r²SCAN on r²SCAN+rVV10 geometries run on pristine GaN (10-10) facet, surface Ga atom (bonded to 4 N, and to Mo of the adsorbate; 1.2 Å below the adsorbate-free surface's top heavy atom) beside the adsorbed product of the step MoO2Cl2 → MoO2Cl* + Cl*, adsorbed at a surface density of 1.01 × 10¹⁴ per cm² (remark: the product may have lower forms) finished: ground-state q_Bader(Ga) = 1.53 e, q_Bader(Ga) with the core hole (hole charge included) = 1.84 e
r²SCAN on r²SCAN+rVV10 geometries run on bare amorphous InGaZnO4 substrate, surface Ga atom (bonded to 4 O, and to F of the adsorbate; 2.2 Å below the adsorbate-free surface's top heavy atom) beside intact adsorbed SiF4, adsorbed at a surface density of 0.86 × 10¹⁴ per cm² (remark: one small patch, and a learned potential made the glass) finished: ground-state q_Bader(Ga) = 1.97 e, q_Bader(Ga) with the core hole (hole charge included) = 2.36 e
r²SCAN run on zinc-blende GaAs in F-43m, Si on As's site next to a vacancy of As, charge 0 finished: q_Bader(Ga) for one atom 1.6 Å from the defect center = 0.37 e, q_Bader(Ga) for one atom 3.0 Å from the defect center = 0.44 e, avg. Bader charge (2 Ga sites, 3.1 Å from defect center) = 0.51 e, q_Bader(As) for one atom 3.3 Å from the defect center = -0.64 e, q_Bader(Ga) for one atom 3.5 Å from the defect center = 0.61 e, q_Bader(Ga) for one atom 3.8 Å from the defect center = 0.42 e
r²SCAN run on monoclinic gallium sesquioxide, N–N complex (N(O)–N(O)), q = 0, 3-fold coordinated O site, host O–Ga bond lengths 1.84–1.94 Å finished: avg. Bader charge (4 Ga sites, 2.3 Å from defect center) = 1.83 e, avg. Bader charge (2 Ga sites, 2.4 Å from defect center) = 1.94 e, avg. Bader charge (4 O sites, 2.7 Å from defect center) = -1.31 e, avg. Bader charge (4 O sites, 3.6 Å from defect center) = -1.30 e, q_Bader(O) for one atom 3.9 Å from the defect center = -1.30 e, q_Bader(Ga) for one atom 4.4 Å from the defect center = 2.00 e